DFT results

| Compound | Space group | Case | Method | Remark | Energy relative to zinc blende [meV per atom] |
|---|---|---|---|---|---|
| wurtzite cadmium(II) telluride | P63mc | - | SCAN | - | 4.18 |
| 2H-carborundum | - | - | PET-OMat-S+D3(BJ) (machine-learned potential) | - | 11.07 |
| rock-salt boron monophosphide | - | - | TPSS | doubtful: it includes the strain energy of another functional's geometry | 1104 |
| hexagonal zinc monoselenide | - | - | optB88-vdW | - | 6.63 |
| 2H-zinc monosulfide | - | from an initial WZ structure | r2SCAN | doubtful: it includes the strain energy of another functional's geometry | 2.33 |
| BN | P63/mmc | - | revPBE+D3(BJ) | - | 1758 |